Calculated properties

## ordered W0.5Mo0.5S2 [#35], two-dimensional structure, 3 layers
HSE06+D3(BJ) results
ionization potential: 5.73 eV

## Cl2CoO8 [#148], two-dimensional structure, 1 layer
DFT-LDA results
remark: doubtful: it includes the strain energy of another functional's geometry
ΔEf: -0.32 eV per atom

## Nb6Ru7 [#166]
GGA-PBEsol results
remark: without LO-TO splitting
maximum zone-center phonon frequency (no LO-TO splitting): 292 cm^-1

## NbSe2 (niobium diselenide) [#194], germanium dopant on a niobium site (site 1 of 2), 1 in 12
rVV10 results
substitution energy: 2.61 eV

## ordered Si0.25Ge0.75C [#8]
GFN1-xTB (tight binding) results
mh* (harmonic average over directions): 0.818 m0

## AlAs2In5Sb4 [#6], lead dopant on an indium site (site 1 of 5), 1 in 10
r²SCAN results
a-axis length: 7.817 Å
cell parameter along the b axis: 4.511 Å
lattice parameter c: 11.05 Å
average bond length at the dopant site (4 nearest neighbors): 2.909 Å
relative change in volume per atom: 1.913 %

## CrSeBr [Pmmn]
HSE results
calculated bandgap: 1.03 eV

## InZn3(110) surface [#63], 9.7 Å film
HSE results
remark: doubtful
density of states within about 0.2 eV of the Fermi energy: 0.301 states/eV per atom

## BaMgPdZn [#160]
MS1 results
density of states within about 0.4 eV of the Fermi energy: 0.539 states/eV per atom

## La5Tl3 [C2/c], neutral La-on-Tl antisite (next to 8 La and 2 Tl), 32-atom cell, Tl-rich
HSE results
remark: doubtful: it includes the strain energy of another functional's geometry
formation energy E_f: 2.21 eV

## CuSc2Y(110) surface [#63], 12.7 Å film
HSE results
remark: doubtful: it includes the strain energy of another functional's geometry
surface energy σ: 1.45 J m-2

## Cr3V(001) surface [#63], 8.1 Å film
HSE results
remark: doubtful: it includes the strain energy of another functional's geometry
surface energy σ: 3.62 J m-2